Formula & Space group & System & Theory & Remark & Result \\
\hline
ZnSn(BO3)2 & R-3 & - & DFT-r2SCAN & - & r.m.s. amplitude of thermal vibration of O along the c-axis at T = 298 K 0.084 Å; root mean square atomic displacement (O, ⊥ c, 298 K) 0.067 Å \\
CoPdP & P4/nmm & - & DFT-r2SCAN & - & average on-site IFC (Co) 246 N/m; average on-site IFC (Pd) 96 N/m; average on-site IFC (P) 218 N/m \\
K2NaInAs2 & Ibam & positive charge carriers (holes) & r2SCAN with spin–orbit coupling & The undoped crystal's own electrons and holes change the coefficient by 10 μV/K or more up to 10¹⁸ per cm³ at 900 K, and the second set's often at heavier doping and lower temperature too. Those values hang on the gap, and on giving electrons and holes the same relaxation time. r2SCAN usually makes a gap too narrow. HSE06 gives these bands a gap of 1.37 eV & maximum PF/τ at 300 K 6.1 ×10¹⁰ W/(m K² s); maximum PF/τ at 600 K 11 ×10¹⁰ W/(m K² s); maximum PF/τ at 900 K 15 ×10¹⁰ W/(m K² s) \\
RbZn2(BO3)Cl2 & R32 & positive charge carriers (holes) & HSE06 with spin–orbit coupling & - & thermoelectric power at 300 K and a carrier density of 1e+18 cm⁻³ 672 uV/K; thermoelectric power at 300 K and a carrier density of 1e+19 cm⁻³ 474 uV/K; thermoelectric power at 300 K and a carrier density of 1e+20 cm⁻³ 276 uV/K; thermoelectric power at 300 K and a carrier density of 1e+21 cm⁻³ 91 uV/K \\
La4Rh7Bi6 & Im-3m & - & DFT-r2SCAN & - & EPC constant λ 0.53; partial λ of the lowest three phonon branches relative to λ_tot 10 %; Tc 0.90 K; Tc^aniso 1.0 K; superconducting transition temperature from the McMillan formula 1.0 K; Tc (Allen-Dynes) 1.0 K \\
Ba3Ag2Zn2P4 & P-3m1 & - & r2SCAN+rVV10 & - & atomic volume 24.2 A^3/atom \\
MgCrO4 & C2/m & - & DFT-r2SCAN & without LO-TO splitting & highest Γ-point phonon frequency 1029 cm-1 \\
beta-SnSe & Cmcm & - & HSE06 with spin–orbit coupling & - & intrinsic Seebeck coefficient along the a axis at 300 K 774 uV/K; intrinsic Seebeck coefficient along the a axis at 600 K 471 uV/K; intrinsic Seebeck coefficient along the a axis at 900 K 341 uV/K; thermopower S (undoped, b direction, 300 K) -714 uV/K; thermopower S (undoped, b direction, 600 K) -471 uV/K; thermopower S (undoped, b direction, 900 K) -388 uV/K \\
Mn3O2(BO3) & Pbam & - & r2SCAN+U and HSE06 & - & wavenumber of the highest-lying longitudinal polar phonon 1312 cm-1 \\
FeSc(AsO4)2 & I-4m2 & - & r2SCAN+U & - & F_vib(50 K) 75 meV/atom; F_vib(100 K) 74 meV/atom; F_vib(200 K) 66 meV/atom; F_vib(298 K) 50 meV/atom; F_vib(600 K) -31 meV/atom; F_vib(1000 K) -193 meV/atom \\
LaZr3F15 & R3m & n-type carriers & HSE06 with spin–orbit coupling & The electrons are so heavy that they may hop rather than move in bands, which the calculation assumes & thermoelectric power at 900 K and a carrier density of 1e+18 cm⁻³ -863 uV/K; thermoelectric power at 900 K and a carrier density of 1e+19 cm⁻³ -665 uV/K; thermoelectric power at 900 K and a carrier density of 1e+20 cm⁻³ -466 uV/K; thermoelectric power at 900 K and a carrier density of 1e+21 cm⁻³ -268 uV/K \\
KTlO & C2/m & - & DFT-r2SCAN & - & formation energy -1.10 eV/atom \\